Calculations on MnCl2·2H2O (C2/m) with r2SCAN+U+rVV10 yield a bandgap pressure coefficient α$_{P}$ of 49.8 meV/GPa, a calculated bandgap volume deformation potential α$_{V}$ of -1.17 eV, a calculated slope of the minimum direct gap vs. ln(V/V$_{0}$) of -1.16 eV, a logarithmic derivative of the magnetic moment with respect to volume of 0.03 and a bulk modulus B of 23.5 GPa.